DFT results

Crystal; Symmetry; Theory; Magnetic moment [Bohr magnetons per atom]
Y2RhPt; Fm-3m; DFT (r2SCAN); 0.00
BaAl2O4; P6322; DFT (r2SCAN); 0.00
LaCoGaGe2; I4mm; DFT (r2SCAN); 0.00
PbSb2F14; P-1; r2SCAN+rVV10; 0.00